Calculated properties

When Fe2CoNi (space group P4/mmm) (-2.25% uniaxial strain along [100], other dimensions held) is calculated with DFT (LDA) (remark: doubtful: it includes the strain energy of another functional's geometry), the energy relative to the unstrained cell is -12.91 meV/atom.

We ran DFT-PBE on monoclinic PbAu2BaO4 (space group C2/m, monoclinic) (ε_biax = -0.75% in the (001) plane) and found that its density of states within about 0.2 eV of the Fermi level is 0.165 states/eV per atom, its energy relative to the unstrained cell is 0.616 meV/atom and its mean in-plane stress, positive in tension is -0.711 GPa.

When rhombohedral GaInS3 (space group R-3, rhombohedral) is calculated with PBE+D3(BJ), the volume is 20.2 Å³ per atom.

When trigonal Ho2O2S (space group P-3m1, trigonal) is calculated with DFT (LDA), the largest spin moment on one atom is 3.822 μB. Measurements on it find an ordered moment of 7.9 μB (for Ho, 1.5 K).

We ran DFT (LDA) on hexagonal MoSSe (space group P-6m2, hexagonal) (ε_biax = +3% in the (0001) plane) and found that its energy relative to the unstrained cell is 24.61 meV/atom and its mean in-plane stress, positive in tension is 7.204 GPa.

When Y2Al5N7 (space group R-3m) is calculated with DFT (LDA), the calculated smallest direct gap is 1.277 eV.

We ran MS2 on zinc-blende SiGe and found that its volume is 21.4 Å³ per atom.

When In2GaAlP2As2 (space group Pm) (Pm order with 62% unlike pairs) is calculated with PET-OMat-S (machine-learned potential), the volume is 24.9 Å³ per atom.